We ran r2SCAN on a (001) slab of V2O3 (vanadium sesquioxide) in C2/m (12.9 Å thick film) (remark: doubtful) and found that its largest atomic spin magnetic moment is 1.661 μ_B.
We ran HSE06 on W replacing Ca in cubic inverse perovskite Ca3GeO (1 of 24 replaced) (remark: doubtful) and found that its largest atomic spin magnetic moment is 1.969 μ_B.
When a nanosheet of ClFeMoO4 in P4/nmm (1L) is calculated with HSE03 (remark: not the ground state), the largest atomic spin magnetic moment is 4.128 μ_B.
When the (10-10) Mn2O6Ti surface in P-31m (4.1 Å thick film) is calculated with r2SCAN (remark: not the ground state), the largest atomic spin magnetic moment is 2.632 μ_B.
When a neutral H interstitial defect in AsCrSe in P213 (supercell of 24 atoms) is calculated with r2SCAN (remark: doubtful: the result may have an error that comes from the set-up or the analysis), the largest atomic spin magnetic moment is 3.073 μ_B.
When a thin film exposing the (100) face of AgNiO2 (silver nickelate) (thickness: approx. 10 Å, indexing: ordered cell, substitution: S for outermost O) is calculated with r2SCAN, the largest atomic spin magnetic moment is 0.837 μ_B.
We ran LDA on In12Ga3SiN14 in I-4 and found that its largest atomic spin magnetic moment is 0.274 μ_B.
When the (110) Fe2MnNi surface in P4mm (3.4 Å thick film) is calculated with PBEsol, the largest atomic spin magnetic moment is 3.554 μ_B.
When a thin film exposing the (0001) face of Sn2V (thickness ≈ 7 Å, Pb substituted for the outermost Sn) is calculated with r2SCAN, the largest atomic spin magnetic moment is 2.898 μ_B.
When Ba2FeNbO6 (barium iron niobate) in Fm-3m is calculated with PBEsol (remark: not the ground state), the largest atomic spin magnetic moment is 3.916 μ_B.
When the (100) surface of VSiSb in P4/nmm (3.5 Å film) is calculated with HSE06, the largest atomic spin magnetic moment is 2.098 μ_B.
When H6K3Re in Fm-3m is calculated with BLYP, the largest atomic spin magnetic moment is 1.751 μ_B.
We ran HISS on Sr3ScFe2O9 in P-3m1 and found that its largest atomic spin magnetic moment is 3.403 μ_B.
When the (11-20) GdKS2 surface in R-3m (6.1 Å thick film) is calculated with r2SCAN, the largest atomic spin magnetic moment is 6.771 μ_B.
When Hg replacing In in double perovskite Ba2InO6Sb (1 of 4 replaced) is calculated with r²SCANh, the largest atomic spin magnetic moment is 0.166 μ_B.
We ran TASK on Co7Fe5 in P3m1 (remark: doubtful: the result may owe much to the strain of another method's geometry) and found that its largest atomic spin magnetic moment is 2.768 μ_B.